Computed values

Pd5Se8 [F-43m, No. 216]
functional: hybrid DFT (HSE06)
calculated E_g: 0.0 eV

CsPtAtO6 [P312, No. 149]
functional: DFT (r2SCAN)
volume per atom: 19 Å³ per atom

Ca6N2Se3 [R-3c, No. 167]
functional: DFT (r2SCAN)
ΔE_f: -1.7 eV per atom

NbZnGa [Amm2, No. 38]
functional: DFT (r2SCAN)
CIE L*: 79
CIELAB a*: -3
CIELAB b* (+ yellow, − blue): 5
CIE 1976 a,b chroma: 6